Calculated properties

GaTe, neutral Ga on the Te site (Ga(Te)) in a sheet, 36-atom cell by GGA-PBEsol -> geometric thickness (center to center of the outermost atoms) 5.040 Å, average outward relaxation of the first-neighbor shell around the defect 0.063 Å, maximum host-atom displacement 0.090 Å